{"compound": "4H-silicon carbide", "system": "B_C, 4H polytype, quasi-cubic (k) C site, charge -1, no free-carrier scattering, 1e20 defects/cm³", "method": "r²SCAN + T-matrix and Boltzmann transport", "remark": "this method missed its lab check on dopants that give free carriers; the defect's scattering is probably a little low; the change in the bonds probably reaches beyond the atoms calculated", "mean phonon-defect scattering rate from the force-constant change alone (2 THz) [ns⁻¹]": 0.011, "mean phonon-defect scattering rate from the force-constant change alone (3 THz) [ns⁻¹]": 0.053, "mean phonon-defect scattering rate from the force-constant change alone (4 THz) [ns⁻¹]": 0.17, "mean phonon-defect scattering rate from the force-constant change alone (6 THz) [ns⁻¹]": 1.1, "mean phonon-defect scattering rate from the force-constant change alone (8 THz) [ns⁻¹]": 7.9, "mean phonon-defect scattering rate from the force-constant change alone (12 THz) [ns⁻¹]": 18}